According to LDA+U, MgZnO2 (space group P3m1) (+1.5% [11-20] uniaxial strain) has an energy relative to the unstrained cell of 0.925 meV/atom and a uniaxial stress, positive in tension of 1.920 GPa.

According to rMS-RPBEl, V2Pt3Zn (space group P4/mmm) (ε_biax = +0.8% in the (110) plane) has a density of states within about 0.2 eV of the Fermi level of 0.561 states/eV per atom.

According to DFT-LDA, Hf3VS4Se4 (space group P-3m1) has a net magnetic moment of 0.00 μB/atom.

At the MACE-MPA-0 (machine-learned potential) level, LuSiO (space group R-3m) shows a lowest optical phonon at the zone centre (negative if imaginary) of 97.28 cm⁻¹.

At the DFT-LDA level, C5FeO5 (space group C2/c) (remark: doubtful) shows a hole mass (harmonic mean over directions) of 6.475 m_e.

At the r²SCAN+SOC level, Sc2Nb2Fe2SiGe3 (space group Cm) (-1.5% biaxial strain in the (100) plane) shows a density of states within about 0.2 eV of the Fermi level of 0.633 states/eV per atom.

According to AFQMC, CClAs (space group I4mm) has a cohesive energy of 3.087 eV/atom.

According to AM05, SrAu3Ni2 (space group P6/mmm) has a net magnetic moment of 0.03 μB/atom.

At the SOGGA11-X level, AtIBr2 (space group Cmc2_1) (at 4 gigapascals) shows a calculated band gap of 2.61 eV.

According to r2SCAN meta-GGA, InGa4Al2As7 (space group R3m) has a mean electron effective mass of 0.06 m_e.

At the rev-vdW-DF2 level, PbTa2O2F8 (space group P-1) (remark: doubtful) shows a mean electron effective mass of 3.45 m_e.

At the vdW-DF2 level, VPt2Al4 (space group R-3m) (remark: not the ground state; doubtful: it includes the strain energy of another functional's geometry) shows a formation energy of -0.78 eV/atom.